crystal & space group & theory & result \\
\hline
Tl5Nb2Cl12 & C2/m & r²SCAN+rVV10 & avg. Bader charge (Tl) 0.73 e; avg. Bader charge (Nb) 1.97 e; avg. Bader charge (Cl) -0.63 e \\
SrRh2SnAs & P4/nmm & r2SCAN & avg. Bader charge (Sr) 1.40 e; avg. Bader charge (Rh) -0.67 e; avg. Bader charge (Sn) 0.28 e; avg. Bader charge (As) -0.34 e \\